First-principles data

With GFN1-xTB (tight binding), we obtain for Nb1 S2 (R-3m) a near-Fermi-level density of states (DOS, window half-width ≈ 0.2 eV) of 1.086 states/eV per atom and an average band velocity magnitude at EF of 1.944 10⁵ m/s.
Calculations on In2SnAs (P63/mmc) with DFT-LDA yield a near-Fermi-level density of states (DOS, window half-width ≈ 0.2 eV) of 0.436 states/eV per atom.
With DFT (PBEsol), we obtain for Pb3 Si2 Sn5 (Imm2) (-1.5% biaxial strain in the (010) plane) a near-Fermi-level density of states (DOS, window half-width ≈ 0.2 eV) of 0.161 states/eV per atom, an energy relative to the unstrained structure of 2.999 meV per atom and a ⟨σ∥⟩ (tension positive) of -1.003 GPa.
Calculations on Hf2 Se3 Te3 Zr1 (P3m1) with rev-vdW-DF2 yield a near-Fermi-level density of states (DOS, window half-width ≈ 0.2 eV) of 0.257 states/eV per atom.
With DFT (PBEsol), we obtain for Mo1 Ti1 V4 (Cmmm) a near-Fermi-level density of states (DOS, window half-width ≈ 0.2 eV) of 1.306 states/eV per atom, a VRH shear modulus G of 56.25 GPa, an aggregate Young's modulus Y (VRH) of 153.6 GPa, a Poisson's ratio (Voigt–Reuss–Hill average) of 0.365, a longitudinal wave velocity of the polycrystalline aggregate of 6.173 km/s and a polycrystalline transverse sound velocity of 2.844 km/s.
Calculations on C1 Hf2 N3 Zr2 (P3m1) (at 1.5 GPa) with DFT-LDA yield a near-Fermi-level density of states (DOS, window half-width ≈ 0.2 eV) of 0.261 states/eV per atom.
With HISS, we obtain for FePd2Rh (I-4m2) a near-Fermi-level density of states (DOS, window half-width ≈ 0.2 eV) of 0.447 states/eV per atom, a spin polarisation of the electronic states near the Fermi level of -57.55 % and a largest atomic spin magnetic moment of 3.621 Bohr magnetons.
With BLYP, we obtain for Bi1 Pd2 Te1 (P-6m2) (-1.2% uniaxial strain along [1-100]) a near-Fermi-level density of states (DOS, window half-width ≈ 0.2 eV) of 0.499 states/eV per atom and an average band velocity magnitude at EF of 5.963 10⁵ m/s.
Calculations on Ti3MoPb2 (Cmmm) with WC yield a near-Fermi-level density of states (DOS, window half-width ≈ 0.2 eV) of 0.808 states/eV per atom.
With DFT (PBEsol), we obtain for NbFeIrNi (Pmmm) (-4.5% biaxial strain in the (001) plane, other dimensions held) a near-Fermi-level density of states (DOS, window half-width ≈ 0.2 eV) of 0.803 states/eV per atom, an average band velocity magnitude at EF of 3.356 10⁵ m/s, a spin polarisation of the electronic states near the Fermi level of 2.59 %, a largest atomic spin magnetic moment of 0.718 Bohr magnetons, a MAE (positive for easy axis) of 0.008 meV per atom and a magneto-crystalline anisotropy energy (MAE) per volume (positive values favour an easy axis) of 0.108 MJ/m³.
With N12-SX, we obtain for Bi2 Pb1 Sn1 (Fm-3m) a near-Fermi-level density of states (DOS, window half-width ≈ 0.2 eV) of 0.660 states/eV per atom and an average band velocity magnitude at EF of 10.54 10⁵ m/s.
With DFT (PBEsol), we obtain for Al1 Mn1 Nb1 Pt1 (F-43m) a near-Fermi-level density of states (DOS, window half-width ≈ 0.2 eV) of 0.892 states/eV per atom, an average band velocity magnitude at EF of 2.388 10⁵ m/s, a spin polarisation of the electronic states near the Fermi level of 35.36 % and a largest atomic spin magnetic moment of 0.608 Bohr magnetons.